| formula | symmetry | functional | remark | E$_{mix}$ (ref. CaCu$_4$Al$_8$ and CaAu$_4$Al$_8$, both I4/mmm) [meV atom⁻¹] |
|---|---|---|---|---|
| CaCu2Au2Al8 | C2/m | r2SCAN | doubtful: the cell and its end members may not have kept one structure | -20.45 |